DFT results

Compound & Space group & Functional & Remark & Bulk elastic modulus [GPa] \\
\hline
AlAgScLi & F$\bar{4}$3m & HSE12s & - & 77 \\
NiV & P4/mmm & HSE & - & 229 \\
ordered Ba$_{0.25}$Sr$_{0.5}$Ca$_{0.25}$O & P4/mmm & GGA-PBEsol & - & 92 \\
Ca$_{5}$SrSe$_{6}$ & C2/m & GGA-PBEsol & - & 51 \\
Co$_{7}$Mn & P4/mmm & GGA-PBEsol & - & 205 \\
Al$_{3}$Ga$_{3}$InSb$_{7}$ & R3m & PET-OMAD-S (machine-learned potential) & - & 47 \\
InLaS$_{2}$ & R$\bar{3}$m & MACE-MPA-0 (machine-learned potential) & - & 34 \\
TaHfSi$_{2}$CGe$_{3}$ & Cm & GGA-PBEsol & - & 107 \\
Ga$_{2}$MgSr & Fm$\bar{3}$m & MACE-MPA-0 (machine-learned potential) & - & 33 \\
NaAgCdGeSe4 & I-4 & PET-MAD-S 1.6 (machine-learned potential) & - & 37 \\
Rb2K3NaO2Te & Pmm2 & GGA-PBEsol & - & 20 \\
ZrGeS3Te & P3m1 & rVV10 & - & 35 \\
Mg3Se2Te & Imm2 & AM05 & - & 42 \\
Pd$_{2}$YAs$_{2}$ & P$\bar{3}$m1 & GGA-PBEsol & - & 112 \\
Fe$_{2}$Mn$_{3}$ & P4/mmm & GGA-PBEsol & - & 241 \\
Be$_{4}$AgLiNa$_{2}$Sb$_{4}$ & C2/m & r²SCAN & doubtful: this method may have relaxed the cell to another structure than the given one & 40 \\
ordered Ga$_{0.5}$Al$_{0.5}$As$_{0.75}$Sb$_{0.25}$ & Cmm2 & MACE-MPA-0 (machine-learned potential) & - & 62 \\
MoTa$_{4}$ & R$\bar{3}$m & GGA-PBEsol & - & 221 \\
Ac2SH4 & R-3m & GGA-PBEsol & - & 70 \\
La$_{4}$Ca$_{2}$Ge$_{2}$ON & I4/mmm & GGA-PBEsol & - & 74 \\
Al$_{3}$CuPd$_{4}$ & P4/mmm & GGA-PBEsol & - & 174 \\
SnMgLi$_{2}$Se$_{4}$ & P2/m & GGA-PBEsol & - & 44 \\
Al$_{2}$Lu$_{6}$O & Fm$\bar{3}$m & SevenNet-0 (machine-learned potential) & - & 55 \\
InScY & P4/nmm & GGA-PBEsol & - & 62 \\